Calculated properties

NdRbSe2 in R-3m, no. 166, at 300 K | r2SCAN+rVV10 | median MFP of heat-carrying phonons 17 nm | median heat-carrier speed 1.7 km s⁻¹ | κ-weighted median phonon relaxation time 9.8 ps
InLa3O6 in Cmc21, no. 36, at 600 K | DFT-r2SCAN | median MFP of heat-carrying phonons 19 nm | median heat-carrier speed 2.4 km s⁻¹ | κ-weighted median phonon relaxation time 5.9 ps
MnBa2TeO6 in Fm-3m, no. 225, at 600 K | r2SCAN+U | median MFP of heat-carrying phonons 12 nm | median heat-carrier speed 2.7 km s⁻¹ | κ-weighted median phonon relaxation time 4.1 ps
VP2O7 in C2/c, no. 15, at 300 K | r2SCAN+U | median MFP of heat-carrying phonons 40 nm | median heat-carrier speed 3.2 km s⁻¹ | κ-weighted median phonon relaxation time 11 ps
Au2BaP4 in Fddd, no. 70, at 600 K | DFT-r2SCAN | median MFP of heat-carrying phonons 4.3 nm | median heat-carrier speed 1.8 km s⁻¹ | κ-weighted median phonon relaxation time 2.1 ps
MgTe in R-3m, no. 166, at 600 K | r2SCAN+rVV10 | median MFP of heat-carrying phonons 30 nm | median heat-carrier speed 1.7 km s⁻¹ | κ-weighted median phonon relaxation time 13 ps
BaThP2O8 in C2/c, no. 15, at 300 K | DFT-r2SCAN | median MFP of heat-carrying phonons 7.8 nm | median heat-carrier speed 2.1 km s⁻¹ | κ-weighted median phonon relaxation time 4.1 ps
Al2Sm2SrO7 in I4/mmm, no. 139, at 300 K | DFT-r2SCAN | median MFP of heat-carrying phonons 16 nm | median heat-carrier speed 3.5 km s⁻¹ | κ-weighted median phonon relaxation time 5.0 ps
Bi2PtFeHf2 in I-42d, no. 122, at 300 K | DFT-r2SCAN | median MFP of heat-carrying phonons 53 nm | median heat-carrier speed 2.0 km s⁻¹ | κ-weighted median phonon relaxation time 25 ps
ordered Mg0.8Cd0.2S in P3m1, no. 156, at 300 K | DFT-r2SCAN | median MFP of heat-carrying phonons 40 nm | median heat-carrier speed 2.5 km s⁻¹ | κ-weighted median phonon relaxation time 15 ps
In2SnTe in I-42d, at 300 K | r2SCAN+rVV10 | median MFP of heat-carrying phonons 100 nm | median heat-carrier speed 1.7 km s⁻¹ | κ-weighted median phonon relaxation time 62 ps
rock-salt KF, at 300 K | DFT-r2SCAN | median MFP of heat-carrying phonons 12 nm | median heat-carrier speed 2.4 km s⁻¹ | κ-weighted median phonon relaxation time 4.4 ps
AlCoCuSe4 in P4122, no. 91, at 600 K | DFT-r2SCAN | median MFP of heat-carrying phonons 39 nm | median heat-carrier speed 2.3 km s⁻¹ | κ-weighted median phonon relaxation time 16 ps
melilite-type Be2Gd2GeO7, at 600 K | DFT-r2SCAN | median MFP of heat-carrying phonons 43 nm | median heat-carrier speed 3.3 km s⁻¹ | κ-weighted median phonon relaxation time 9.0 ps
LaPtAlO6 in P312, at 300 K | DFT-r2SCAN | median MFP of heat-carrying phonons 16 nm | median heat-carrier speed 2.5 km s⁻¹ | κ-weighted median phonon relaxation time 6.6 ps
Cs4Mg3H10 in Cmce, at 300 K | DFT-r2SCAN | median MFP of heat-carrying phonons 42 nm | median heat-carrier speed 1.8 km s⁻¹ | κ-weighted median phonon relaxation time 27 ps